First-principles data

crystal  space group  system  functional  density of states N(E) averaged over approximately EF ± 0.2 eV [states/eV per atom]
AuAlSSe  Pm  on the lattice of InAlSSe  r²SCAN+D3(BJ)  0.464